{"formula": "Si(100)-(2×1)-H phase with all dimers doubly occupied as H–Si–Si–H", "case": "band of the Mo-Cl stretch of Cl bonded to Mo (one mode per cell) at the reacting site after the step Si-H* + MoOCl4 → Si-MoOCl3* + HCl, supercell cross-section 1.2 nm²", "xc": "rev-vdW-DF2", "remark": "the product may have lower forms", "harmonic vibrational frequency [cm-1]": 387}
{"formula": "hydroxylated α-cristobalite SiO2(101) (single silanols, 4.9 OH/nm²)", "case": "band of the rock of CH3 bonded to N (mixed with the antisymmetric deformation of CH3 bonded to N; the highest in wavenumber of 3 such; 2 modes per cell) at the reacting site after the step O-SiMe3* + ZrCp(NMe2)3 → O-Zr(C5H5)(NMe2)2* + SiMe3(NMe2) (earlier: SiMe3(NMe2) binds at O-H and loses NMe2 as HNMe2), supercell cross-section 1.6 nm²", "xc": "rev-vdW-DF2", "remark": "such values missed their lab check in r2SCAN+rVV10; the product may have lower forms", "intensity-weighted mean harmonic frequency [cm-1]": 1223}
{"formula": "3C-silicon carbide", "case": "Al_Si–C_Si complex, 3C polytype, charge -1, Cs symmetry, local vibrational mode: the 3rd highest of 4, in a phonon gap", "xc": "HSE06 at r²SCAN's lattice", "remark": "its lab check passed, but had no case like this", "harmonic frequency [cm-1]": 709}
{"formula": "NH2/NH-terminated β-Si3N4(0001) (6.0 NH2 nm⁻², 6.0 NH nm⁻²)", "case": "band of the symmetric C-H stretch of CH3 bonded to C (2 modes per cell) at the reacting site after the step Ru(dmbd)(CO)3 → Ru(dmbd)(CO)2* + CO (dmbd = 2,3-dimethylbutadiene), supercell cross-section 1.5 nm²", "xc": "rev-vdW-DF2", "remark": "such values missed their lab check in r2SCAN+rVV10; the product may have lower forms", "intensity-weighted mean harmonic frequency [cm-1]": 2924}
{"formula": "hydroxylated m-HfO2(-111) with 2.3 terminal and 2.3 bridging OH groups per nm²", "case": "band of the antisymmetric Hf-O stretch of O bonded to three Hf and Ru (one mode per cell) at the reacting site after the step O-H* + Ru(EtCp)(dmpd) → O-Ru(EtCp)* + Hdmpd (dmpd = 2,4-dimethylpentadienyl), supercell cross-section 1.3 nm²", "xc": "rev-vdW-DF2", "remark": "such values missed their lab check in r2SCAN+rVV10; the product may have lower forms; less sure, as it couples to atoms that were held", "harmonic vibrational frequency [cm-1]": 606}
{"formula": "clean Mo(110)", "case": "band of the umbrella of CH3 bonded to N (mixed with the antisymmetric deformation of CH3 bonded to Mo and Si; 2 modes per cell) at the reacting site after the step SiMe3(NMe2) → SiMe3* + NMe2*, supercell cross-section 1.1 nm²", "xc": "rev-vdW-DF2", "remark": "such values missed their lab check in r2SCAN+rVV10; the product may have lower forms", "intensity-weighted mean harmonic frequency [cm-1]": 1397}
{"formula": "amorphous InGaZnO4 with 6.9 OH per nm²", "case": "band of the bend of OH bonded to two Zn (one mode per cell) at the reacting site before the step O-H* + AlMe3 → O-AlMe2* + CH4, 1.2 nm² cell", "xc": "DFT-PBEsol", "remark": "such values missed their lab check in r2SCAN+rVV10; one small patch, and a learned potential made the glass", "harmonic vibrational frequency [cm-1]": 762}
{"formula": "hydroxylated α-Al2O3(0001), with 15.3 bridging OH per nm²", "case": "band of the bend of OH bonded to two Al (the higher in wavenumber of 2 such; 5 modes per cell) at the reacting site before the step O-H* + Ru(EtCp)2 → O-Ru(EtCp)* + EtCpH, 1.4 nm² cell", "xc": "DFT-PBEsol", "remark": "such values missed their lab check in r2SCAN+rVV10", "intensity-weighted mean harmonic frequency [cm-1]": 910}